Computed values

crystal & space group & theory & bulk modulus [GPa] \\
\hline
Ba7BiCu4Ir4O24 & P-1 & r²SCAN+U & 113 \\
WTa$_{11}$TiSi$_{3}$B$_{14}$ & Pmmn, No. 59 & DFT (PBEsol) & 286 \\
Ta$_{9}$Zr$_{4}$C$_{11}$ & P$\bar{1}$, No. 2 & DFT (r2SCAN) & 250 \\
Al$_{12}$Ga$_{8}$MgSr$_{8}$Li$_{9}$Si$_{2}$N$_{31}$ & P1, No. 1 & DFT (r2SCAN) & 125 \\